Simulation summary

## CaBe2P2 [P-3m1], at 600 K
DFT-r2SCAN results
lattice thermal conductivity within one 100 nm grain (a): 9.4 W/(m K)
lattice thermal conductivity within one 100 nm grain (b): 9.4 W/(m K)
lattice thermal conductivity within one 100 nm grain (c): 5.7 W/(m K)

## Cd4TeSe3 [P-43m, no. 215]
r2SCAN with spin–orbit coupling results
remark: The undoped crystal's own electrons and holes change the coefficient by 10 μV/K or more up to 10¹⁸ per cm³ at 900 K, and the second set's often at heavier doping and lower temperature too. Those values hang on the gap, and on giving electrons and holes the same relaxation time. r2SCAN usually makes a gap too narrow. HSE06 gives these bands a gap of 1.21 eV
undoped conductivity over relaxation time (600 K): 0.0014 ×10¹⁸ per Ω m s
undoped conductivity over relaxation time (900 K): 0.036 ×10¹⁸ per Ω m s

## HfMnO3 [R-3, no. 148]
r2SCAN+U results
isochoric specific heat at 298 K: 0.353 J/(g K)

## delafossite silver aluminate [R-3m, no. 166]
DFT-r2SCAN results
mean static permittivity: 9.9
mean polar phonon: 68 meV
mean phonon: 49 meV

## Ba6AsP3 [R3, no. 146]
r2SCAN with spin–orbit coupling results
remark: The undoped crystal's own electrons and holes change the coefficient by 10 μV/K or more up to 10¹⁸ per cm³ at 900 K, and the second set's often at heavier doping and lower temperature too. Those values hang on the gap, and on giving electrons and holes the same relaxation time. r2SCAN usually makes a gap too narrow. HSE06 gives these bands a gap of 1.43 eV
undoped conductivity over relaxation time (900 K): 0.012 ×10¹⁸ per Ω m s

## AlCaSr2O4F [Fmmm, no. 69]
DFT-r2SCAN results
strongest infrared line: 237 cm-1
strongest infrared line's intensity: 693 km/mol
total infrared intensity: 5031 km/mol
highest polar longitudinal frequency: 839 cm-1

## Cd2BiAg3O6 [C2/m, no. 12], free carriers (electrons)
HSE06 with spin–orbit coupling results
highest power factor over relaxation time (300 K): 2.3 ×10¹⁰ W/(m K² s)
highest power factor over relaxation time (600 K): 6.4 ×10¹⁰ W/(m K² s)
highest power factor over relaxation time (900 K): 12 ×10¹⁰ W/(m K² s)

## CuScOTe [P4/nmm], at 300 K
DFT-r2SCAN results
frequency below which heat is carried (50%): 199 cm-1
frequency below which heat is carried (90%): 446 cm-1

## zinc-blende beryllium oxide, free carriers (electrons)
r2SCAN with spin–orbit coupling results
highest power factor over relaxation time (300 K): 9.2 ×10¹⁰ W/(m K² s)
highest power factor over relaxation time (600 K): 26 ×10¹⁰ W/(m K² s)
highest power factor over relaxation time (900 K): 47 ×10¹⁰ W/(m K² s)

## Ga5As3S3 [Pmm2, no. 25]
r2SCAN with spin–orbit coupling results
undoped conductivity over relaxation time (900 K): 0.0017 ×10¹⁸ per Ω m s

## double perovskite ScBa2SbO6, for T = 300 K
DFT-r2SCAN results
cubic forces at classical thermal displacements percent of harmonic: 15
four phonon percent of heat carrying phonons scattering: 6
tunnelling percent of conductivity: 3

## Al2Se3 [P3m1], at 300 K
r2SCAN+rVV10 results
median speed (heat carriers along the best direction): 2.1 km/s
median lifetime (heat carriers along the best direction): 11 ps